Computed values

Q: What does AM05 give for TiAlB4 in P6/mmm (2 + 2 superlattice)?
A: The density of states within about 0.4 eV of the Fermi level is 0.202 states/eV per atom.

Task: estimate the DFT (PBEsol) result for Tm2PdPtSb2 in P-4m2 (1 + 1 superlattice).
Answer: density of states within about 0.4 eV of the Fermi level 2.499 states/eV per atom, spin polarisation near the Fermi level -83.25 % and largest spin moment on one atom 1.502 μB

Q: What does HSE12s give for In$_{4}$AuAg in #164 (2 + 2 superlattice) (remark: doubtful: differences from other cells or methods may come from unequal k-meshes, smearings or other settings)?
A: The density of states within about 0.4 eV of the Fermi level is 0.324 states/eV per atom.

Task: estimate the optPBE-vdW result for Sn$_{4}$Ni$_{2}$Au$_{2}$PdCu in #156 (2 + 2 superlattice).
Answer: density of states within about 0.4 eV of the Fermi level 0.369 states/eV per atom

Q: What does rSCAN give for TiZrSi in #129 (1 + 1 superlattice)?
A: The density of states within about 0.4 eV of the Fermi level is 0.801 states/eV per atom.

Task: estimate the r2SCAN meta-GGA result for Co2Al2Ga in P-3m1.
Answer: density of states within about 0.4 eV of the Fermi level 0.715 states/eV per atom

Task: estimate the DFT (PBEsol) result for D022 Al$_{3}$Ti.
Answer: density of states within about 0.4 eV of the Fermi level 0.457 states/eV per atom

Task: estimate the TM result for Hf$_{2}$B in #166.
Answer: density of states within about 0.4 eV of the Fermi level 0.575 states/eV per atom